DFT results

We ran r2SCAN on a substitutional silicon impurity at the arsenic site (Si_As) in Ni₅GaAs (space group P4/mmm) (on 1 of 4 sublattice sites) and found that its N(E) within ~0.4 eV of E_F is 0.601 states/eV per atom.
When LiOsCl₆ (space group C2/m) is calculated with vdW-DF2, the calculated largest spacing between adjacent energy levels near the Fermi level is 0.361 eV and the calculated energy gap between occupied and unoccupied states is 0.361 eV.
When a (1 1 0) slab of CaLa₄Zn₅ (space group P4/mmm) (5.2 Å thick) is calculated with r²SCAN+SOC (remark: doubtful: it includes the strain energy of another functional's geometry), the surface formation energy is 0.86 J/m^2.
When a neutral niobium-on-cobalt antisite defect (Nb_Co) (next to 1 Co, 4 Nb and 7 Ru) in Nb₃Ru₅Co₂Ag₂ (space group Pm) (24-atom supercell, elemental reference states) is calculated with HSE06 (remark: doubtful: it includes the strain energy of another functional's geometry), the formation energy is 0.64 eV.
We ran MACE-MPA-0 (machine-learned potential) on ReIr₄ (space group I4/m) and found that its Hill shear modulus is 235.0 GPa, its isotropic Young's modulus in the Voigt–Reuss–Hill (VRH) scheme is 589.7 GPa, its second-order elastic constant C11 is 687.4 GPa, its second-order elastic constant C12 is 241.8 GPa, its second-order elastic constant C13 is 272.1 GPa and its second-order elastic constant C33 is 655.0 GPa.
We ran rev-vdW-DF2 on a substitutional cadmium impurity at the hafnium site (Cd_Hf) (10-fold site) in Hf₃Te₂ (space group I4/mmm) (on 1 of 15 sublattice sites) and found that its N(E) within ~0.4 eV of E_F is 0.559 states/eV per atom.
When a substitutional rubidium impurity at the barium site (Rb_Ba) in BaAg₂BiAs (space group P4/nmm) (on 1 of 8 sublattice sites) is calculated with r²SCAN+rVV10, the N(E) within ~0.4 eV of E_F is 0.275 states/eV per atom.
We ran HSE06 on the (11-20) surface of Mg2PbF6 (space group P-31m) (10.6 Å film) and found that its calculated bandgap energy is 6.66 eV.
When a substitutional tungsten impurity at the molybdenum site (W_Mo) (site 2 of 2) in V₅Mo₃ (space group P4/mmm) (on 1 of 12 sublattice sites) is calculated with r²SCAN+D3(BJ), the N(E) within ~0.4 eV of E_F is 1.054 states/eV per atom.
When a neutral vacancy on the sulfur sublattice (V_S) (4-fold site) in Sc₂HfS₄ (space group Cmmm) (28-atom supercell) is calculated with HISS, the N(E) within ~0.4 eV of E_F is 0.328 states/eV per atom.
We ran HSE06 on the (100) surface of LaIrGe2Si (space group I4mm) (6.6 Å film) (remark: doubtful: it includes the strain energy of another functional's geometry) and found that its surface formation energy is 1.20 J/m^2.
We ran r2SCAN on a (1 1 0) slab of Y₂CoZn (space group Fm3̄m) (7.2 Å thick) and found that its mean nearest-neighbour distance is 2.865 angstrom, its film thickness t from the outermost nuclear positions is 4.886 angstrom and its shortest interatomic distance d_min is 2.672 angstrom.
We ran HISS on the (100) surface of Sc2Pd2Ag (space group P4/mbm) (7.3 Å film) and found that its electron work function is 3.24 eV.
When a (112̄0) slab of Fe₂Co₂Ni (space group R3m) (6.2 Å thick) is calculated with AM05, the electron work function is 3.78 eV.
We ran WC on CsNaHgTe₂ (space group I4̄m2) and found that its cell volume per atom is 34.6 Å³/atom.
When the (110) surface of Sc2RuCo (space group Fm-3m) (8.8 Å film) is calculated with HSE12s, the N(E) within ~0.2 eV of E_F is 0.593 states/eV per atom.